(010)-oriented monoclinic WCaBa$_2$O$_6$ surface (space group C2/m, no. 12), slab thickness = 8.8 Å
functional: r²SCAN
ionization potential: 5.49 eV

ZrI$_2$, neutral I vacancy (site 2 of 2) in a sheet, periodic cell with 36 atoms
functional: GGA-PBEsol
ionization potential: 3.83 eV